Computed values

Within rev-vdW-DF2 on r2SCAN+rVV10 geometries, a single N atom on free-standing monolayer hexagonal BN with a one-ring nanopore of six missing atoms, rimmed by 6 atoms each with one H (remark: barely checked against measurements; a lower state that displaces an atom of the sheet isn't counted) is found to have an energy released on binding the free atom at its most stable site of 1.06 eV, a deepest-site binding energy relative to ½ N2 (negative if favourable) of 4.05 eV and a ΔE_trap at the deepest site (relative to a pristine-sheet adatom, negative if trapped) of -0.55 eV.
Within RPBE on rescaled r2SCAN geometries, the Ta-H pair (Ta on Mo's site and interstitial H) in Mo (space group Im-3m) (108-site supercell, 1.90 Å apart, sharing 2 host neighbours, H beside 3 Mo) (remark: not checked against measurements) is found to have a pair binding energy (positive when binding is favorable) of 0.034 eV.
The Cu-S pair (Cu on Ru's site and S on Ru's site) in Ru (space group P63/mmc) (96-site supercell, 2.99 Å apart, on lattice sites 2.65 Å apart, sharing 2 host neighbours) was studied in RPBE on rescaled r2SCAN geometries (remark: the same calculation in r2SCAN missed its lab check on indium's pairs in Cu and Ag), where its pair binding energy (positive when binding is favorable) equals 0.370 eV.
Within PBEsol on rescaled r2SCAN geometries, the Pt-H pair (Pt on Ni's site and interstitial H) in NiSi (space group Pnma) (MnP type structure, 96-site supercell) (remark: not checked against measurements) is found to have a binding energy (most stable structure identified, positive for attraction and negative for repulsion) of 0.019 eV.
one Cl atom on free-standing graphene with a six-atom hole (one ring) was studied in RPBE-D3(0) on r2SCAN+rVV10 geometries (remark: barely checked against measurements; a lower site may be missing), where its energy released on binding the free atom at its most stable site equals 4.15 eV, its deepest-site binding energy relative to ½ Cl2 (negative if favourable) equals -2.85 eV and its ΔE_trap at the deepest site (relative to a pristine-sheet adatom, negative if trapped) equals -3.16 eV.
Within RPBE-D3(0) on r2SCAN+rVV10 geometries, one O atom on free-standing graphene with a six-atom hole (one ring) whose 6 rim atoms are replaced by O (remark: barely checked against measurements) is found to have an energy released on binding the free atom at its most stable site of 3.23 eV, a deepest-site binding energy relative to ½ O2 (negative if favourable) of -0.35 eV and a ΔE_trap at the deepest site (relative to a pristine-sheet adatom, negative if trapped) of -1.41 eV.
Within r2SCAN+rVV10, a single Pt adatom on free-standing pristine monolayer 1H-WSe2 under 2% biaxial tensile strain (remark: this method missed its lab check) is found to have a depth of the deepest binding site below the free-atom energy (positive if bound) of 2.87 eV and a most favourable site energy per Pt atom relative to bulk Pt of 3.24 eV.
single Re atom on freestanding 1H-NbS2 monolayer with one S vacancy in the top S layer was studied in RPBE on rev-vdW-DF2 geometries (remark: the same calculation in r2SCAN+rVV10 missed its lab check), where its depth of the deepest binding site below the free-atom energy (positive if bound) equals 4.83 eV, its energy at the top of the pass-through barrier, relative to the atom far from the sheet equals -3.11 eV, its energy of the most strongly bound site measured from the adatom state on the pristine sheet equals 0.78 eV and its relative energy of the pass-through transition state (zero: adatom on pristine sheet) equals 2.51 eV.
The Cu_Al–S_Al pair (with S off-center) in Al (aluminum) (space group Fm-3m, no. 225) (108-site cell, d_pair = 5.08 Å, site-to-site distance 4.88 Å, no host neighbors in common, CN(S–Al) = 3) was studied in RPBE on rescaled r2SCAN geometries (remark: the same calculation in r2SCAN missed its lab check on indium's pairs in Cu and Ag; may include binding to the vacancy beside S; may not be converged with the k-mesh), where its pair binding energy (positive when binding is favorable) equals 0.022 eV.
Cs adatom on a free-standing 1T-PtS2 monolayer with a nearest-neighbour S divacancy across the layer, one vacancy in the top and one in the bottom face was studied in RPBE on r2SCAN+rVV10 geometries (remark: the same calculation in r2SCAN+rVV10 missed its lab check; the empty opening is metastable), where its depth of the deepest binding site below the free-atom energy (positive if bound) equals 2.79 eV, its energy at the top of the pass-through barrier, relative to the atom far from the sheet equals 2.29 eV, its energy of the most strongly bound site measured from the adatom state on the pristine sheet equals -1.02 eV and its relative energy of the pass-through transition state (zero: adatom on pristine sheet) equals 4.06 eV.
Within PBEsol on rescaled r2SCAN geometries, the Ru-O pair (Ru on Cu's site and interstitial O) in CuAl2 (space group I4/mcm) (θ phase structure, 96-site supercell, 3.82 Å apart, sharing 1 host neighbour, O beside 4 Al) (remark: not checked against measurements) is found to have a pair binding energy (positive when binding is favorable) of 0.122 eV.
Within HSE06+rVV10 on r2SCAN+rVV10 geometries, one Ta atom on a perfect, vacancy-free 1T-PtS2 ML sheet (freestanding) (remark: the same calculation in r2SCAN+rVV10 missed its lab check; may not be converged; at its deepest site the atom has taken the place of one Pt, which it pushed off) is found to have a depth of the deepest binding site below the free-atom energy (positive if bound) of 7.70 eV.
The interstitial-interstitial C–H complex in RuAl (ruthenium aluminide) (space group Pm-3m, no. 221) (CsCl-type, 108 sites, 3.72 Å separation, no host atom shared as a neighbour, C surrounded by 2 Al and 4 Ru, H by 2 Ru and 2 Al) was studied in r²SCAN (remark: not checked against measurements), where its pair binding energy (positive when binding is favorable) equals 0.010 eV.
P/1H-WSe2 (one P atom, pristine free-standing monolayer) was studied in rev-vdW-DF2 on r2SCAN+rVV10 geometries (remark: barely checked against measurements; a lower state that displaces an atom of the sheet isn't counted), where its energy released on binding the free atom at its most stable site equals 0.58 eV.
Within HSE06-D3(BJ) on r2SCAN+rVV10 geometries, one Se atom on suspended monolayer hexagonal BN with a 21.8° tilt boundary composed of pentagon and heptagon rings that has B–B bonds (two-sided asymmetry of the relaxed defect, with one side defined as upper) (remark: barely checked against measurements) is found to have an energy released on binding the free atom at its most stable site of 2.45 eV and a ΔE_trap at the deepest site (relative to a pristine-sheet adatom, negative if trapped) of -1.97 eV.
one Mg atom on free-standing monolayer 1H-WSe2 with two neighbouring empty Se columns was studied in HSE06+rVV10 on r2SCAN+rVV10 geometries (remark: the same calculation in r2SCAN+rVV10 missed its lab check), where its depth of the deepest binding site below the free-atom energy (positive if bound) equals 2.33 eV, its energy at the top of the pass-through barrier, relative to the atom far from the sheet equals -0.34 eV, its energy of the most strongly bound site measured from the adatom state on the pristine sheet equals -2.02 eV and its relative energy of the pass-through transition state (zero: adatom on pristine sheet) equals -0.04 eV.
one Sc atom on suspended single-layer 1H-WSe2 with a vacancy cluster of one W plus its six nearest-neighbour Se atoms was studied in r2SCAN+rVV10 (remark: this method missed its lab check; the empty opening is metastable), where its depth of the deepest binding site below the free-atom energy (positive if bound) equals 7.10 eV, its energy at the top of the pass-through barrier, relative to the atom far from the sheet equals -6.90 eV, its most favourable site energy per Sc atom relative to bulk Sc equals -2.90 eV, its transition-state energy for passing through the sheet, relative to bulk Sc equals -2.70 eV, its energy of the most strongly bound site measured from the adatom state on the pristine sheet equals -5.52 eV and its relative energy of the pass-through transition state (zero: adatom on pristine sheet) equals -5.32 eV.
Within r2SCAN+rVV10, single Sn atom on freestanding 1H-MoTe2 monolayer with one Te vacancy in the top Te layer (remark: this method missed its lab check) is found to have a depth of the deepest binding site below the free-atom energy (positive if bound) of 3.88 eV, an energy at the top of the pass-through barrier, relative to the atom far from the sheet of 0.56 eV, a most favourable site energy per Sn atom relative to bulk Sn of -0.49 eV, a transition-state energy for passing through the sheet, relative to bulk Sn of 3.95 eV, an energy of the most strongly bound site measured from the adatom state on the pristine sheet of -2.67 eV and a relative energy of the pass-through transition state (zero: adatom on pristine sheet) of 1.76 eV.
Within RPBE on r2SCAN+rVV10 geometries, single Mg atom on suspended single-layer 1T-SnS2 with one V_S in the top face (remark: the same calculation in r2SCAN+rVV10 missed its lab check; a lower state that displaces an atom of the sheet isn't counted) is found to have a depth of the deepest binding site below the free-atom energy (positive if bound) of 2.33 eV and an energy of the most strongly bound site measured from the adatom state on the pristine sheet of -0.59 eV.
The Mn_Cu-O_i pair in Cu (copper) (space group Fm-3m, no. 225) (1.85 Å pair in a 108-site cell, 3 host atoms common to both first shells, O–Cu coordination number 3) was studied in PBEsol on rescaled r2SCAN geometries (remark: not checked against measurements), where its pair binding energy (positive when binding is favorable) equals 0.195 eV.
one Br atom on free-standing monolayer h-BN with a four-atom hole (one N and its three neighbours) was studied in r2SCAN+rVV10 (remark: barely checked against measurements), where its energy released on binding the free atom at its most stable site equals 3.25 eV.
one Se atom on freestanding graphene bearing a divacancy whose 4 pore-rim carbon atoms have been exchanged for O was studied in rev-vdW-DF2 on r2SCAN+rVV10 geometries (remark: barely checked against measurements), where its energy released on binding the free atom at its most stable site equals 1.49 eV.